{"compound": "TaHfC2", "space_group": "P4/mmm", "method": "GGA-PBEsol", "V/N [Å3/atom]": 11.5}
{"compound": "Cd2MgTe3", "space_group": "I-4m2", "method": "r²SCAN", "m_h* (harmonic average over directions) [m0]": 0.295}
{"compound": "Mg2CaSb2", "space_group": "P-3m1", "system": "at a pressure of 2 GPa", "method": "DFT-LDA", "m_e* [m0]": 0.29}
{"compound": "hcp hafnium", "space_group": "P63/mmc", "system": "shear strain of +4.5% between the [0001] and [11-20] directions", "method": "GGA-PBE", "density of states within about 0.2 eV of the Fermi energy [states/eV per atom]": 0.825, "mean carrier speed at the Fermi energy [10⁵ m/s]": 3.641, "unscreened plasma energy averaged over polarisation directions [eV]": 4.115, "ρ_0λ averaged over transport directions [10⁻¹⁶ Ω m²]": 13.65, "strain energy [meV per atom]": 7.453, "shear stress component [GPa]": 2.341}
{"compound": "hexagonal lanthanum oxysulfide", "system": "(0001) biaxial strain, ε = +1.6%", "method": "DFT-LDA", "calculated energy band gap [eV]": 2.86}
{"compound": "Ta2W", "space_group": "P-3m1", "method": "BLYP", "V/N [Å3/atom]": 18.0}
{"compound": "InB3N4", "space_group": "P-43m", "system": "(001) biaxial strain, ε = +0.75%", "method": "PBEsol+D3", "calculated direct band gap [eV]": 3.239}
{"compound": "TaNbC", "space_group": "P3m1", "method": "r²SCAN", "remark": "doubtful", "intraband plasma frequency ω_p (E ∥ c) [eV]": 3.617}